| Compound | Case | Theory | Remark | Reaction energy (each species adsorbed separately) [eV] |
|---|---|---|---|---|
| the reaction CH3CH* → CH3C* + H* on Ir(100) | - | r2SCAN+rVV10//rev-vdW-DF2 | not checked against measurements | -0.95 |
| *COOH → *CO2 + *H on Ni2Al3(10-11) (Al-terminated) | - | RPBE//rev-vdW-DF2 | not checked against measurements | -0.69 |
| reaction of Rh(acac)2* with O* to form Rh(CH3C(O)CHC(CH2)O)(acac)* and OH* on the Rh(100) surface | acac: acetylacetonate | optB88-vdW//rev-vdW-DF2 | this method puts whole depositions too far uphill | -0.42 |